Simulation summary

We ran r2SCAN meta-GGA on PdSn$_{7}$W$_{8}$O$_{32}$ (space group C2, no. 5) and found that its crystallographic density D$_{x}$ is 7.37 g/cc, its energy above the lowest-energy combination of other phases is 91 meV per atom and its cohesive energy E$_{c}$ is 5.74 eV/atom.

When CrSbO$_{4}$ (chromium antimonate) (space group Cmmm, no. 65) is calculated with r2SCAN+U, the crystallographic density D$_{x}$ is 6.09 g/cc and the energy above the lowest-energy combination of other phases is 10 meV per atom.

When C$_{6}$Te$_{2}$F$_{12}$ (space group P2$_{1}$/c, no. 14) is calculated with r2SCAN meta-GGA, the crystallographic density D$_{x}$ is 3.08 g/cc, the energy above the lowest-energy combination of other phases is 318 meV per atom and the cohesive energy E$_{c}$ is 4.34 eV/atom.

We ran r2SCAN meta-GGA on Lu$_{16}$MgO$_{24}$ (space group R3, no. 146) (spin polarisation off) and found that its crystallographic density D$_{x}$ is 9.48 g/cc and its cohesive energy E$_{c}$ is 7.06 eV/atom.

We ran r2SCAN meta-GGA on NaGe3P3 (space group Pmc21) and found that its crystallographic density D$_{x}$ is 3.48 g/cc, its energy above the lowest-energy combination of other phases is -19 meV per atom and its cohesive energy E$_{c}$ is 3.49 eV/atom.

We ran r2SCAN meta-GGA on Na2ReO3 (space group C2/m) and found that its crystallographic density D$_{x}$ is 6.82 g/cc, its energy above the lowest-energy combination of other phases is 150 meV per atom and its cohesive energy E$_{c}$ is 4.73 eV/atom.

We ran r2SCAN meta-GGA on TlAg$_{4}$Se$_{3}$ (space group P4/mmm, no. 123) and found that its crystallographic density D$_{x}$ is 7.65 g/cc, its energy above the lowest-energy combination of other phases is 28 meV per atom and its DOS at the Fermi level is 0.47 per eV per atom.

When Sc$_{11}$CrW$_{12}$O$_{48}$ (space group P2/m, no. 10) is calculated with r2SCAN+U, the crystallographic density D$_{x}$ is 6.99 g/cc and the energy above the lowest-energy combination of other phases is 1 meV per atom.

When Os (osmium) (space group Fm$\bar{3}$m, no. 225) is calculated with r2SCAN meta-GGA, the crystallographic density D$_{x}$ is 22.45 g/cc, the energy above the lowest-energy combination of other phases is 156 meV per atom, the cohesive energy E$_{c}$ is 7.96 eV/atom and the DOS at the Fermi level is 0.75 per eV per atom. As measured, Os (P63/mmc) has a cohesive energy of 8.19 eV per atom (heat of sublimation). As measured, Os (hcp, P63/mmc) has a density of 22.5 g/cm³ (293 K).

When BiSc$_{11}$W$_{12}$O$_{48}$ (space group P2/m, no. 10) is calculated with r2SCAN+U, the crystallographic density D$_{x}$ is 7.15 g/cc.

When Ag$_{4}$In$_{3}$ (space group I4/mmm, no. 139) (spin polarisation off) is calculated with r2SCAN meta-GGA, the crystallographic density D$_{x}$ is 9.19 g/cc, the cohesive energy E$_{c}$ is 2.68 eV/atom and the DOS at the Fermi level is 0.30 per eV per atom.

When Na$_{2}$PdF$_{5}$ (space group P2$_{1}$/c, no. 14) is calculated with r2SCAN+rVV10, the crystallographic density D$_{x}$ is 3.92 g/cc, the energy above the lowest-energy combination of other phases is 4 meV per atom and the cohesive energy E$_{c}$ is 3.70 eV/atom.